strontium oxide SrO$_2$ (I4/mmm)
functional: WC
hole mass (harmonic mean over directions): 2.392 m_e

SiC (P6$_3$/mmc)
functional: r2SCAN+D3(BJ)
hole mass (harmonic mean over directions): 0.644 m_e
observed: SiC (phase not stated): hole mass = 1 m_e (mean value)

InGa$_2$P$_2$As (P3m1)
functional: revPBE+D3(BJ)
hole mass (harmonic mean over directions): 0.149 m_e

zirconium platinum sulfide Zr$_3$PtS$_8$ (R$\bar{3}$m)
functional: PBE
hole mass (harmonic mean over directions): 0.674 m_e
shear modulus (Hill average): 22.44 GPa
Young's modulus (Hill average): 56.24 GPa
elastic constant C11: 81.16 GPa
elastic constant C12: 23.69 GPa